Simulation summary

## bare W(110) surface relative to amorphous SiO$_{2}$ with 4.1 OH nm⁻², initial uptake of bis(diethylamino)silane with no inhibitor, precursor supplied at 10 Pa
transition-state theory on rev-vdW-DF2//r²SCAN+rVV10 (no better than guessing on published processes) results
remark: this method missed its lab check on sticking probabilities; first steps on ideal surfaces, not a film's selectivity; one patch of a glass that a learned potential made; the reference surface relaxed to a lower form; the slab has a lower form; this approach missed its lab check on selectivity; uptake on W(110) may be too high
log10 of the uptake selectivity for W(110) over SiO$_{2}$ (ratio of rates) at 150 °C: 0.4
log10 of the uptake selectivity for W(110) over SiO$_{2}$ (ratio of rates) at 250 °C: 1.7
log10 of the uptake selectivity for W(110) over SiO$_{2}$ (ratio of rates) at 350 °C: 2.7